DFT results

Compound	System	Theory	Remark	Result
gaseous ZrCl2⁻	doublet, anion of: zirconium dichloride	ωB97X-D3(BJ)	-	zero-point energy 0.046 eV
O vacancy with added 2 H near the interface of orthorhombic Hf0.5Zr0.5O2(100) on amorphous SiO2	0.3 Å deep in the o-phase Hf₀.₅Zr₀.₅O₂, relative to interface 1	hybrid DFT (HSE06)	one site in one model; includes a wider rearrangement of the stack; not checked against measurements	binding energy (positive if bound) relative to 2 free H atoms (charge +1 before and after) 4.78 eV